Simulation summary

## beta-SiC, Mn at the Si position (MnSi), global-minimum configuration found for each charge state
HSE06 results
remark: not checked against measurements
charge-state +1 relaxation volume, Fermi level pinned to the valence band edge: 1.2 Å³
relaxation volume for q = +1, EF at the CBM: 0.8 Å³
strain derivative of the defect formation energy, dE_f/dε, for biaxial tension in the (001) plane, q = +1, EF at the VBM: -23 meV/%
slope of defect formation energy vs. tensile strain, uniaxial stress along [110], charge +1, Fermi level at the valence band edge: -12 meV/%

## the Hf adatom on Hf/Si-terminated C49 HfSi2(001), ideal cut
PBEsol results
remark: the same calculation in r2SCAN missed its lab check on pure metals' adatoms; its lowest form is Hf on Si's site plus Si adatom; a lower path may exist; uses lower magnetic states in which it wasn't relaxed; this ideal face wouldn't be stable in equilibrium
ETS − E(lowest metastable state) on the migration path across [100]: 2.98 eV
ETS − E(unreconstructed defect) for migration across [100]: 3.13 eV

## the gas-phase reaction ZrCl3(NMe2) → ZrHCl3 + MeN=CH2
ωB97M(2)//PBE0-D3(BJ) results
remark: not checked against measurements
heat of reaction at 298 K (ΔH, negative if exothermic): 238.1 kJ/mol

## amorphous InGaZnO4 (a-InGaZnO4), O atom (bonded to 1 In and 2 Ga; 3.49 Å from the defect) at an O vacancy holding one H (charge -1; as H on metal; the missing O was bonded to 1 In and 2 Zn; nearest metals Zn at 1.9 Å, In at 2.2 Å, Zn at 2.4 Å, Ga at 3.0 Å and Zn at 3.5 Å)
LAK on r2SCAN geometries results
remark: such values missed their lab check; a learned potential made the glass; metals trap two of the electrons, and in HSE06 such forms are almost never as stable as charge +1
¹⁷O quadrupolar coupling constant C_Q: 3.39 MHz